Simulation summary

Task: estimate the r2SCAN result for Fe5O6(OH)2 (No. 44).
Answer: crystal density 4.56 g/cm³, energy above the convex hull of competing phases 73 meV/atom, atomization energy per atom 4.85 eV/atom and DOS at E_F 0.09 per eV per atom

Task: estimate the r2SCAN result for K3Na2Mg3H12 (No. 166).
Answer: crystal density 1.55 g/cm³, atomization energy per atom 2.09 eV/atom and DOS at E_F 0.28 per eV per atom

Task: estimate the r2SCAN+rVV10 result for rhombohedral chromium(III) sulfide (No. 148).
Answer: crystal density 3.93 g/cm³, energy above the convex hull of competing phases -55 meV/atom and atomization energy per atom 4.40 eV/atom
In the lab, Cr2S3 (R-3) shows a density of 3.77 g/cm³ (rhombohedral). In the lab, Cr2S3 (phase not stated) shows a cohesive energy of 4.05 eV per atom (heats of formation).

Q: What does r2SCAN give for Li4EuP2 (R-3m)?
A: The crystal density is 3.34 g/cm³, the energy above the convex hull of competing phases is -6 meV/atom, the atomization energy per atom is 3.14 eV/atom and the DOS at E_F is 0.21 per eV per atom.

Q: What does PBE give for Ba3BiI3 (Pm-3m)?
A: The crystal density is 4.67 g/cm³, the energy above the convex hull of competing phases is -39 meV/atom and the atomization energy per atom is 3.29 eV/atom.

Q: What does r2SCAN give for Cu3Au-type MnPd3?
A: The crystal density is 10.46 g/cm³, the energy above the convex hull of competing phases is 0 meV/atom, the atomization energy per atom is 4.24 eV/atom and the DOS at E_F is 0.80 per eV per atom.

Task: estimate the r2SCAN result for La2Ni2In (P4/mbm).
Answer: crystal density 7.52 g/cm³, energy above the convex hull of competing phases 16 meV/atom, atomization energy per atom 4.35 eV/atom and DOS at E_F 0.68 per eV per atom

Q: What does r2SCAN+U give for CoWO4·H2O (No. 15)?
A: The crystal density is 4.98 g/cm³ and the energy above the convex hull of competing phases is 45 meV/atom.